Relaxed structures from a DFT study of these cases:
- tricarbonyl(trimethylenemethane)ruthenium adsorbed on a full inhibitor layer of (dimethylamino)trimethylsilane (bound by SiMe3(NMe2) → SiMe3(NMe2)*; 0.9 per nm²) on amorphous Al2O3 with 7.2 F per nm²
- the reaction Ru(tmm)(CO)3 → Ru(tmm)(CO)2* + CO (Ru(tmm)(CO)3 = tricarbonyl(trimethylenemethane)ruthenium) at a full inhibitor layer of (dimethylamino)trimethylsilane (bound by SiMe3(NMe2) → SiMe3(NMe2)*; 0.9 per nm²) on amorphous Al2O3 with 7.2 F per nm²

They can include metastable forms and reference structures, such as a clean host or a free molecule. Learned potentials proposed many of the starting structures, and made any amorphous part.

A slab (Al36C12F8H27NO56RuSi), relaxed in r2SCAN+rVV10 with the first 52 atoms held:
142
Lattice="10.3634 0 0 -0.0736 10.699 0 0 0 27.5" pbc="T T F"
H 0.559 4.656 6
H 9.607 0.713 6.199
H 5.632 10.403 6.731
O 0.467 5.129 6.829
O 9.748 10.666 6.761
H 9.216 6.821 7.071
O 5.081 10.394 7.52
H 5.85 3.325 7.611
H 1.074 0.032 7.696
O 8.667 6.339 7.703
O 9.895 2.857 7.856
O 7.309 9.059 7.923
O 7.394 1.112 8.008
O 5.21 2.731 8.013
O 2.407 3.369 8.13
Al 9.449 4.684 8.081
Al 1.776 5.05 8.104
O 2.843 6.349 8.106
Al 8.641 10.293 8.097
O 1.708 0.529 8.281
Al 1.059 2.227 8.485
Al 5.694 1.061 8.626
O 7.882 4.029 8.639
O 9.609 8.793 8.656
Al 8.473 2.212 8.85
Al 5.698 9.097 8.78
Al 8.071 7.672 8.858
O 3.776 9.044 9.201
Al 3.864 3.176 9.336
O 0.419 4.942 9.326
O 9.387 0.712 9.424
Al 3.141 7.388 9.432
O 4.031 1.361 9.509
O 6.329 7.542 9.528
Al 2.936 10.63 9.5
O 5.972 10.427 9.972
Al 6.879 4.149 10.114
O 0.801 2.328 10.245
O 5.134 4.168 10.174
Al 10.305 8.272 10.16
O 1.593 7.613 10.329
O 9.011 7.104 10.36
O 7.605 2.534 10.503
O 2.728 4.054 10.619
Al 0.226 0.58 10.739
O 4.096 6.629 10.674
Al 0.954 4.024 10.781
O 1.936 10.629 10.955
O 7.274 5.504 11.122
Al 5.875 6.843 11.183
O 9.971 9.604 11.252
Al 4.009 4.947 11.604
Al 8.882 5.93 11.688
Al 5.896 10.097 11.684
O 10.069 4.587 11.89
Al 1.998 7.244 12.043
Al 8.136 1.86 12.054
O 9.813 1.274 12.244
O 6.336 8.378 12.225
O 7.003 0.585 12.471
O 2.482 5.622 12.536
O 5.219 5.717 12.645
O 0.332 7.462 12.667
Al 2.6 10.455 12.671
O 4.46 10.571 12.65
Al 10.091 9.156 12.91
O 2.782 8.543 12.974
O 8.026 3.26 13.121
O 2.289 1.473 13.247
O 5.193 2.543 13.316
O 8.623 5.944 13.468
O 0.915 10.201 13.602
Al 9.494 4.32 13.729
Al 0.46 1.222 13.784
Al 5.734 0.72 13.916
Al 3.582 2.343 14.042
F 0.362 3.019 14.02
Al 7.059 8.475 13.968
O 8.843 8.542 13.954
Al 6.618 3.212 14.216
Al 2.234 5.216 14.273
Al 9.921 6.954 14.318
Al 5.141 5.986 14.369
O 0.525 5.439 14.492
O 3.132 3.846 14.666
Al 2.742 8.141 14.707
O 6.591 10.003 14.671
O 3.457 6.521 14.832
O 6.471 7.074 14.878
F 4.256 1.023 15.028
O 9.467 1.187 15.056
O 6.795 1.7 15.077
O 6.101 4.664 15.061
F 1.052 7.883 15.16
O 8.626 4.113 15.424
Al 7.886 0.39 15.621
Al 7.549 5.641 15.627
F 3.446 9.254 15.687
F 8.99 6.737 15.85
O 1.731 1.047 15.967
Al 9.336 2.646 16.145
F 8.26 9.914 16.738
H 4.624 3.416 16.829
C 1.844 0.653 17.04
F 0.292 3.093 17.048
H 4.173 6.603 17.073
F 8.235 1.797 17.166
H 6.177 2.785 17.392
H 6.473 7.781 17.39
H 0.274 8.743 17.484
N 7.201 5.779 17.615
C 5.297 3.356 17.686
H 9.303 5.411 17.793
H 8.188 7.668 17.772
C 7.211 7.24 17.977
C 4.264 6.231 18.093
H 8.272 4.055 18.289
C 8.376 5.141 18.297
H 3.337 5.697 18.326
C 0.938 8.685 18.339
Si 5.67 5.042 18.361
H 1.597 7.825 18.39
O 4.883 9.79 18.404
H 4.79 2.791 18.475
C 3.789 10.103 18.527
H 9.473 10.608 18.533
H 4.339 7.095 18.756
Ru 1.964 10.636 18.778
H 6.99 7.367 19.04
H 8.43 5.475 19.334
C 10.158 10.535 19.369
C 2.385 1.602 19.645
C 0.537 9.328 19.552
H 10.008 0.443 20.239
O 2.557 2.613 20.159
C 5.968 4.9 20.199
H 6.673 4.106 20.45
C 1.533 9.367 20.58
H 5.009 4.634 20.653
H 6.306 5.824 20.673
H 2.202 8.522 20.687
H 1.33 9.932 21.481

A slab (Al36C12F8H27NO56RuSi), relaxed in r2SCAN+rVV10 with the first 52 atoms held:
142
Lattice="10.3634 0 0 -0.0736 10.699 0 0 0 27.5" pbc="T T F"
H 0.559 4.656 6
H 9.607 0.713 6.199
H 5.632 10.403 6.731
O 0.467 5.129 6.829
O 9.748 10.666 6.761
H 9.216 6.821 7.071
O 5.081 10.394 7.52
H 5.85 3.325 7.611
H 1.074 0.032 7.696
O 8.667 6.339 7.703
O 9.895 2.857 7.856
O 7.309 9.059 7.923
O 7.394 1.112 8.008
O 5.21 2.731 8.013
O 2.407 3.369 8.13
Al 9.449 4.684 8.081
Al 1.776 5.05 8.104
O 2.843 6.349 8.106
Al 8.641 10.293 8.097
O 1.708 0.529 8.281
Al 1.059 2.227 8.485
Al 5.694 1.061 8.626
O 7.882 4.029 8.639
O 9.609 8.793 8.656
Al 8.473 2.212 8.85
Al 5.698 9.097 8.78
Al 8.071 7.672 8.858
O 3.776 9.044 9.201
Al 3.864 3.176 9.336
O 0.419 4.942 9.326
O 9.387 0.712 9.424
Al 3.141 7.388 9.432
O 4.031 1.361 9.509
O 6.329 7.542 9.528
Al 2.936 10.63 9.5
O 5.972 10.427 9.972
Al 6.879 4.149 10.114
O 0.801 2.328 10.245
O 5.134 4.168 10.174
Al 10.305 8.272 10.16
O 1.593 7.613 10.329
O 9.011 7.104 10.36
O 7.605 2.534 10.503
O 2.728 4.054 10.619
Al 0.226 0.58 10.739
O 4.096 6.629 10.674
Al 0.954 4.024 10.781
O 1.936 10.629 10.955
O 7.274 5.504 11.122
Al 5.875 6.843 11.183
O 9.971 9.604 11.252
Al 4.009 4.947 11.604
Al 8.882 5.931 11.689
Al 5.894 10.097 11.684
O 10.068 4.586 11.891
Al 1.998 7.242 12.043
Al 8.134 1.86 12.055
O 9.811 1.274 12.244
O 6.335 8.378 12.224
O 6.999 0.587 12.471
O 2.482 5.62 12.536
O 5.22 5.716 12.644
O 4.456 10.57 12.65
O 0.33 7.459 12.664
Al 2.597 10.453 12.672
Al 10.089 9.152 12.909
O 2.782 8.541 12.976
O 8.024 3.259 13.125
O 2.282 1.47 13.254
O 5.187 2.542 13.318
O 8.623 5.944 13.47
O 0.911 10.198 13.599
Al 9.495 4.321 13.729
Al 0.451 1.217 13.784
Al 5.732 0.718 13.917
Al 3.577 2.338 14.046
F 0.355 3.013 14.031
Al 7.059 8.477 13.968
O 8.843 8.542 13.954
Al 6.613 3.209 14.216
Al 2.237 5.213 14.274
Al 9.925 6.955 14.322
Al 5.145 5.986 14.368
O 0.528 5.439 14.489
O 3.125 3.838 14.673
Al 2.748 8.131 14.707
O 6.589 10.003 14.671
O 3.46 6.512 14.83
O 6.471 7.077 14.877
F 4.251 1.015 15.028
O 9.46 1.18 15.061
O 6.787 1.7 15.081
O 6.109 4.666 15.059
F 1.055 7.887 15.154
O 8.636 4.119 15.424
Al 7.875 0.391 15.637
Al 7.556 5.646 15.621
F 3.459 9.227 15.702
F 8.995 6.736 15.848
O 1.732 0.971 15.981
Al 9.335 2.647 16.137
H 4.594 3.505 16.788
F 8.215 9.943 16.785
C 1.834 0.49 17.018
F 0.297 3.053 17.058
H 4.356 6.867 17.067
F 8.221 1.836 17.168
H 6.087 2.82 17.443
H 6.571 7.829 17.374
N 7.207 5.795 17.61
C 5.219 3.437 17.679
H 9.296 5.372 17.807
H 8.269 7.64 17.795
C 4.302 6.375 18.037
C 7.269 7.254 17.976
H 3.329 5.879 18.095
O 0.942 7.654 18.166
H 8.222 4.034 18.274
Si 5.644 5.119 18.337
C 8.357 5.116 18.296
H 4.645 2.912 18.45
C 1.332 8.711 18.374
O 4.932 9.993 18.571
C 3.803 10.165 18.642
H 4.328 7.158 18.797
Ru 1.917 10.489 18.769
H 9.944 1.297 18.903
H 7.028 7.387 19.034
H 1.66 2.578 19.167
H 8.408 5.437 19.338
C 0.01 0.525 19.527
C 2.049 1.782 19.791
H 9.633 10.421 19.818
C 5.915 4.976 20.182
H 2.977 1.976 20.316
C 1.134 0.835 20.352
H 6.575 4.148 20.445
H 4.939 4.767 20.631
H 6.295 5.885 20.651
C 1.674 10.414 21
H 1.042 9.606 21.349
H 2.594 10.57 21.549

A slab (Al36C12F8H27NO56RuSi), relaxed in r2SCAN+rVV10 with the first 52 atoms held:
142
Lattice="10.3634 0 0 -0.0736 10.699 0 0 0 27.5" pbc="T T F"
H 0.559 4.656 6
H 9.607 0.713 6.199
H 5.632 10.403 6.731
O 0.467 5.129 6.829
O 9.748 10.666 6.761
H 9.216 6.821 7.071
O 5.081 10.394 7.52
H 5.85 3.325 7.611
H 1.074 0.032 7.696
O 8.667 6.339 7.703
O 9.895 2.857 7.856
O 7.309 9.059 7.923
O 7.394 1.112 8.008
O 5.21 2.731 8.013
O 2.407 3.369 8.13
Al 9.449 4.684 8.081
Al 1.776 5.05 8.104
O 2.843 6.349 8.106
Al 8.641 10.293 8.097
O 1.708 0.529 8.281
Al 1.059 2.227 8.485
Al 5.694 1.061 8.626
O 7.882 4.029 8.639
O 9.609 8.793 8.656
Al 8.473 2.212 8.85
Al 5.698 9.097 8.78
Al 8.071 7.672 8.858
O 3.776 9.044 9.201
Al 3.864 3.176 9.336
O 0.419 4.942 9.326
O 9.387 0.712 9.424
Al 3.141 7.388 9.432
O 4.031 1.361 9.509
O 6.329 7.542 9.528
Al 2.936 10.63 9.5
O 5.972 10.427 9.972
Al 6.879 4.149 10.114
O 0.801 2.328 10.245
O 5.134 4.168 10.174
Al 10.305 8.272 10.16
O 1.593 7.613 10.329
O 9.011 7.104 10.36
O 7.605 2.534 10.503
O 2.728 4.054 10.619
Al 0.226 0.58 10.739
O 4.096 6.629 10.674
Al 0.954 4.024 10.781
O 1.936 10.629 10.955
O 7.274 5.504 11.122
Al 5.875 6.843 11.183
O 9.971 9.604 11.252
Al 4.009 4.947 11.604
Al 8.881 5.93 11.688
Al 5.896 10.097 11.684
O 10.069 4.587 11.89
Al 1.999 7.244 12.043
Al 8.136 1.86 12.054
O 9.813 1.274 12.244
O 6.335 8.378 12.225
O 7.002 0.586 12.471
O 2.482 5.622 12.536
O 5.219 5.717 12.645
O 4.459 10.57 12.65
O 0.333 7.462 12.668
Al 2.6 10.455 12.671
Al 10.091 9.155 12.91
O 2.782 8.544 12.976
O 8.026 3.26 13.122
O 2.288 1.473 13.247
O 5.192 2.543 13.317
O 8.623 5.944 13.468
O 0.915 10.201 13.602
Al 9.494 4.32 13.729
Al 0.459 1.222 13.784
Al 5.734 0.72 13.915
Al 3.581 2.343 14.042
F 0.361 3.018 14.022
Al 7.058 8.475 13.968
O 8.843 8.542 13.954
Al 6.618 3.212 14.217
Al 2.235 5.216 14.273
Al 9.921 6.955 14.319
Al 5.141 5.986 14.369
O 0.525 5.44 14.492
O 3.131 3.845 14.667
Al 2.742 8.14 14.709
O 6.59 10.004 14.67
O 3.456 6.52 14.832
O 6.47 7.075 14.879
F 4.254 1.022 15.028
O 9.466 1.186 15.055
O 6.793 1.7 15.077
O 6.102 4.665 15.062
F 1.051 7.883 15.162
O 8.626 4.114 15.425
Al 7.885 0.391 15.621
Al 7.55 5.642 15.628
F 3.447 9.248 15.693
F 8.991 6.737 15.85
O 1.729 1.035 15.964
Al 9.337 2.646 16.144
F 8.256 9.915 16.738
H 4.62 3.423 16.826
C 1.839 0.643 17.039
F 0.295 3.088 17.046
H 4.248 6.697 17.073
F 8.236 1.797 17.164
H 6.173 2.796 17.392
H 6.492 7.791 17.386
H 0.278 8.715 17.52
N 7.203 5.783 17.615
C 5.291 3.367 17.684
H 9.303 5.406 17.796
H 8.203 7.664 17.784
C 7.22 7.243 17.979
C 4.274 6.259 18.07
H 3.331 5.722 18.214
H 8.265 4.053 18.29
C 8.374 5.139 18.299
Si 5.665 5.055 18.353
C 0.932 8.682 18.383
O 4.87 9.8 18.426
H 4.786 2.805 18.474
H 1.591 7.824 18.464
C 3.777 10.115 18.545
H 9.462 10.604 18.51
H 4.313 7.081 18.787
Ru 1.949 10.646 18.785
H 6.991 7.37 19.04
H 8.427 5.473 19.336
C 10.138 10.555 19.355
C 2.364 1.627 19.627
C 0.517 9.354 19.576
O 2.53 2.644 20.13
H 9.976 0.484 20.207
C 5.95 4.917 20.194
H 6.649 4.119 20.451
H 4.986 4.657 20.641
C 1.501 9.419 20.613
H 6.29 5.839 20.668
H 2.169 8.578 20.75
H 1.289 10.008 21.497

A slab (Al36C5F8H21NO53Si), relaxed in r2SCAN+rVV10 with the first 52 atoms held:
125
Lattice="10.3634 0 0 -0.0736 10.699 0 0 0 27.5" pbc="T T F"
H 0.559 4.656 6
H 9.607 0.713 6.199
H 5.632 10.403 6.731
O 0.467 5.129 6.829
O 9.748 10.666 6.761
H 9.216 6.821 7.071
O 5.081 10.394 7.52
H 5.85 3.325 7.611
H 1.074 0.032 7.696
O 8.667 6.339 7.703
O 9.895 2.857 7.856
O 7.309 9.059 7.923
O 7.394 1.112 8.008
O 5.21 2.731 8.013
O 2.407 3.369 8.13
Al 9.449 4.684 8.081
Al 1.776 5.05 8.104
O 2.843 6.349 8.106
Al 8.641 10.293 8.097
O 1.708 0.529 8.281
Al 1.059 2.227 8.485
Al 5.694 1.061 8.626
O 7.882 4.029 8.639
O 9.609 8.793 8.656
Al 8.473 2.212 8.85
Al 5.698 9.097 8.78
Al 8.071 7.672 8.858
O 3.776 9.044 9.201
Al 3.864 3.176 9.336
O 0.419 4.942 9.326
O 9.387 0.712 9.424
Al 3.141 7.388 9.432
O 4.031 1.361 9.509
O 6.329 7.542 9.528
Al 2.936 10.63 9.5
O 5.972 10.427 9.972
Al 6.879 4.149 10.114
O 0.801 2.328 10.245
O 5.134 4.168 10.174
Al 10.305 8.272 10.16
O 1.593 7.613 10.329
O 9.011 7.104 10.36
O 7.605 2.534 10.503
O 2.728 4.054 10.619
Al 0.226 0.58 10.739
O 4.096 6.629 10.674
Al 0.954 4.024 10.781
O 1.936 10.629 10.955
O 7.274 5.504 11.122
Al 5.875 6.843 11.183
O 9.971 9.604 11.252
Al 4.009 4.947 11.604
Al 8.882 5.932 11.689
Al 5.892 10.096 11.689
O 10.063 4.585 11.882
Al 1.995 7.244 12.042
Al 8.125 1.856 12.05
O 9.803 1.273 12.227
O 6.332 8.373 12.227
O 7.002 0.579 12.477
O 2.476 5.621 12.523
O 5.22 5.703 12.652
O 0.324 7.452 12.658
Al 2.598 10.441 12.685
O 4.458 10.568 12.665
Al 10.082 9.141 12.907
O 2.775 8.542 12.977
O 8.029 3.249 13.128
O 2.288 1.448 13.329
O 5.21 2.514 13.345
O 8.623 5.934 13.47
O 0.903 10.193 13.589
Al 0.441 1.211 13.746
Al 9.5 4.316 13.721
Al 5.741 0.704 13.941
F 0.362 3.009 13.974
Al 7.056 8.457 13.974
O 8.84 8.529 13.955
Al 3.6 2.338 14.078
Al 6.636 3.19 14.235
Al 2.24 5.221 14.261
Al 9.927 6.946 14.32
Al 5.143 5.961 14.382
O 0.531 5.431 14.481
O 3.164 3.865 14.645
Al 2.743 8.139 14.714
O 6.603 9.99 14.675
O 3.459 6.524 14.814
O 6.478 7.05 14.882
O 9.51 1.152 15.049
F 4.258 1.025 15.071
O 6.819 1.683 15.104
O 6.114 4.638 15.084
F 1.048 7.873 15.152
O 8.666 4.096 15.427
Al 7.915 0.376 15.633
Al 7.571 5.616 15.63
F 3.424 9.26 15.695
F 9.001 6.723 15.847
Al 9.425 2.63 16.119
F 0.513 2.994 16.834
F 8.202 9.932 16.797
H 3.859 5.165 16.878
H 5.857 2.826 17.077
F 8.348 1.841 17.183
H 6.397 7.704 17.39
H 4.288 6.774 17.501
N 7.252 5.754 17.624
C 4.219 5.714 17.748
H 8.129 7.706 17.675
H 9.371 5.509 17.792
C 7.196 7.223 17.95
C 5.761 3.118 18.121
H 8.419 4.1 18.304
C 8.465 5.189 18.304
Si 5.778 4.946 18.403
H 4.783 2.767 18.466
H 3.452 5.612 18.522
H 6.523 2.581 18.686
H 7.032 7.365 19.019
H 8.506 5.538 19.337
C 5.883 5.25 20.246
H 5.784 6.297 20.534
H 5.04 4.715 20.692
H 6.788 4.848 20.702

A slab (Al36C12F8H27NO56RuSi), relaxed in r2SCAN+rVV10 with the first 52 atoms held:
142
Lattice="10.3634 0 0 -0.0736 10.699 0 0 0 27.5" pbc="T T F"
H 0.559 4.656 6
H 9.607 0.713 6.199
H 5.632 10.403 6.731
O 0.467 5.129 6.829
O 9.748 10.666 6.761
H 9.216 6.821 7.071
O 5.081 10.394 7.52
H 5.85 3.325 7.611
H 1.074 0.032 7.696
O 8.667 6.339 7.703
O 9.895 2.857 7.856
O 7.309 9.059 7.923
O 7.394 1.112 8.008
O 5.21 2.731 8.013
O 2.407 3.369 8.13
Al 9.449 4.684 8.081
Al 1.776 5.05 8.104
O 2.843 6.349 8.106
Al 8.641 10.293 8.097
O 1.708 0.529 8.281
Al 1.059 2.227 8.485
Al 5.694 1.061 8.626
O 7.882 4.029 8.639
O 9.609 8.793 8.656
Al 8.473 2.212 8.85
Al 5.698 9.097 8.78
Al 8.071 7.672 8.858
O 3.776 9.044 9.201
Al 3.864 3.176 9.336
O 0.419 4.942 9.326
O 9.387 0.712 9.424
Al 3.141 7.388 9.432
O 4.031 1.361 9.509
O 6.329 7.542 9.528
Al 2.936 10.63 9.5
O 5.972 10.427 9.972
Al 6.879 4.149 10.114
O 0.801 2.328 10.245
O 5.134 4.168 10.174
Al 10.305 8.272 10.16
O 1.593 7.613 10.329
O 9.011 7.104 10.36
O 7.605 2.534 10.503
O 2.728 4.054 10.619
Al 0.226 0.58 10.739
O 4.096 6.629 10.674
Al 0.954 4.024 10.781
O 1.936 10.629 10.955
O 7.274 5.504 11.122
Al 5.875 6.843 11.183
O 9.971 9.604 11.252
Al 4.009 4.947 11.604
Al 8.883 5.93 11.684
Al 5.893 10.09 11.689
O 10.061 4.581 11.878
Al 8.12 1.856 12.049
Al 1.996 7.248 12.048
O 9.798 1.276 12.216
O 6.328 8.368 12.231
O 7 0.576 12.477
O 2.477 5.626 12.53
O 5.215 5.7 12.661
O 0.325 7.456 12.656
Al 2.596 10.443 12.679
O 4.453 10.567 12.659
Al 10.076 9.141 12.908
O 2.777 8.545 13.003
O 8.023 3.246 13.126
O 2.284 1.45 13.32
O 5.212 2.509 13.349
O 8.623 5.934 13.457
O 0.9 10.198 13.586
Al 0.432 1.216 13.726
Al 9.493 4.318 13.716
Al 5.741 0.705 13.934
F 0.359 3.01 13.961
Al 7.05 8.449 13.986
O 8.834 8.528 13.954
Al 3.599 2.339 14.064
Al 6.64 3.19 14.246
Al 2.234 5.218 14.268
Al 9.913 6.942 14.315
Al 5.144 5.951 14.397
O 0.525 5.43 14.477
O 3.163 3.861 14.64
Al 2.731 8.122 14.733
O 6.584 9.986 14.672
O 3.454 6.52 14.83
O 6.474 7.043 14.901
O 9.489 1.148 15.009
F 4.235 1.009 15.062
O 6.804 1.677 15.11
O 6.114 4.631 15.1
F 1.033 7.885 15.134
O 8.658 4.079 15.421
Al 7.906 0.376 15.638
Al 7.568 5.599 15.674
F 8.997 6.712 15.841
F 3.438 9.229 15.76
Al 9.429 2.614 16.096
H 1.257 0.328 16.348
F 0.533 2.982 16.775
F 8.194 9.881 16.757
H 3.972 4.922 16.884
F 8.374 1.764 17.148
H 5.958 2.713 17.183
H 4.414 6.589 17.328
C 0.931 10.567 17.297
H 3.268 1.336 17.372
H -0.054 10.125 17.371
H 6.472 7.654 17.495
C 4.324 5.565 17.694
N 7.325 5.695 17.658
H 8.217 7.636 17.723
H 9.449 5.441 17.783
C 7.287 7.157 18.018
C 1.752 7.655 17.975
Ru 2.634 9.307 17.985
O 1.126 6.691 18.097
C 5.904 3.04 18.221
C 3.001 0.821 18.288
H 8.497 4.023 18.283
C 8.55 5.111 18.299
Si 5.866 4.874 18.448
C 1.679 0.332 18.459
H 3.542 5.569 18.455
H 4.943 2.704 18.62
H 6.691 2.534 18.779
C 4.097 8.776 19.04
H 7.15 7.276 19.092
H 3.586 1.057 19.168
H 8.612 5.436 19.338
C 1.751 3.682 19.588
C 1.475 10.129 19.584
O 0.641 3.56 19.738
H 0.522 9.636 19.738
O 4.906 8.525 19.824
C 5.929 5.226 20.278
H 5.8 6.276 20.536
H 2.036 10.345 20.487
H 5.085 4.682 20.716
H 6.833 4.851 20.76

A slab (Al36C11F8H27NO55RuSi), relaxed in r2SCAN+rVV10 with the first 52 atoms held:
140
Lattice="10.3634 0 0 -0.0736 10.699 0 0 0 27.5" pbc="T T F"
H 0.559 4.656 6
H 9.607 0.713 6.199
H 5.632 10.403 6.731
O 0.467 5.129 6.829
O 9.748 10.666 6.761
H 9.216 6.821 7.071
O 5.081 10.394 7.52
H 5.85 3.325 7.611
H 1.074 0.032 7.696
O 8.667 6.339 7.703
O 9.895 2.857 7.856
O 7.309 9.059 7.923
O 7.394 1.112 8.008
O 5.21 2.731 8.013
O 2.407 3.369 8.13
Al 9.449 4.684 8.081
Al 1.776 5.05 8.104
O 2.843 6.349 8.106
Al 8.641 10.293 8.097
O 1.708 0.529 8.281
Al 1.059 2.227 8.485
Al 5.694 1.061 8.626
O 7.882 4.029 8.639
O 9.609 8.793 8.656
Al 8.473 2.212 8.85
Al 5.698 9.097 8.78
Al 8.071 7.672 8.858
O 3.776 9.044 9.201
Al 3.864 3.176 9.336
O 0.419 4.942 9.326
O 9.387 0.712 9.424
Al 3.141 7.388 9.432
O 4.031 1.361 9.509
O 6.329 7.542 9.528
Al 2.936 10.63 9.5
O 5.972 10.427 9.972
Al 6.879 4.149 10.114
O 0.801 2.328 10.245
O 5.134 4.168 10.174
Al 10.305 8.272 10.16
O 1.593 7.613 10.329
O 9.011 7.104 10.36
O 7.605 2.534 10.503
O 2.728 4.054 10.619
Al 0.226 0.58 10.739
O 4.096 6.629 10.674
Al 0.954 4.024 10.781
O 1.936 10.629 10.955
O 7.274 5.504 11.122
Al 5.875 6.843 11.183
O 9.971 9.604 11.252
Al 4.009 4.947 11.604
Al 8.883 5.93 11.684
Al 5.893 10.09 11.689
O 10.062 4.582 11.879
Al 8.121 1.856 12.049
Al 1.996 7.248 12.048
O 9.799 1.276 12.215
O 6.328 8.368 12.231
O 7.001 0.576 12.476
O 2.479 5.626 12.532
O 5.216 5.701 12.66
O 0.325 7.456 12.657
Al 2.596 10.442 12.68
O 4.454 10.566 12.66
Al 10.077 9.141 12.908
O 2.778 8.544 13.003
O 8.025 3.246 13.126
O 2.286 1.449 13.319
O 5.213 2.509 13.347
O 8.624 5.934 13.459
O 0.901 10.198 13.585
Al 0.434 1.217 13.725
Al 9.495 4.318 13.718
Al 5.742 0.704 13.934
F 0.362 3.011 13.961
Al 7.051 8.449 13.985
O 8.835 8.529 13.954
Al 3.6 2.339 14.062
Al 6.64 3.188 14.243
Al 2.235 5.218 14.271
Al 9.914 6.942 14.316
Al 5.144 5.951 14.395
O 0.526 5.431 14.478
O 3.166 3.862 14.638
Al 2.733 8.123 14.734
O 6.585 9.986 14.671
O 3.456 6.52 14.837
O 6.475 7.043 14.898
O 9.492 1.148 15.009
F 4.238 1.011 15.062
O 6.806 1.676 15.11
O 6.114 4.629 15.098
F 1.034 7.887 15.134
O 8.66 4.08 15.422
Al 7.909 0.374 15.634
Al 7.568 5.598 15.67
F 8.995 6.714 15.841
F 3.438 9.239 15.752
Al 9.432 2.615 16.098
H 1.239 0.338 16.371
F 0.532 2.984 16.782
F 8.199 9.88 16.752
H 3.996 4.874 16.861
F 8.38 1.762 17.148
H 6.001 2.69 17.198
C 0.931 10.567 17.321
H 3.257 1.352 17.379
H 4.313 6.534 17.421
H -0.049 10.116 17.404
H 6.406 7.631 17.479
C 4.295 5.484 17.716
N 7.309 5.697 17.653
H 8.153 7.662 17.69
H 9.439 5.485 17.777
C 7.239 7.162 17.998
C 1.772 7.663 17.961
Ru 2.651 9.318 17.985
O 1.147 6.697 18.067
C 5.948 3.018 18.236
C 3.003 0.834 18.296
H 8.516 4.056 18.295
C 8.548 5.145 18.299
C 1.687 0.333 18.477
Si 5.87 4.851 18.453
H 3.503 5.384 18.463
H 4.998 2.656 18.64
H 6.749 2.529 18.789
C 4.113 8.787 19.039
H 7.11 7.288 19.073
H 3.594 1.068 19.172
H 8.605 5.487 19.334
C 1.502 10.122 19.599
O 4.913 8.534 19.833
H 0.554 9.621 19.76
C 5.939 5.22 20.281
H 5.796 6.271 20.531
H 2.07 10.338 20.496
H 5.113 4.667 20.737
H 6.856 4.865 20.756
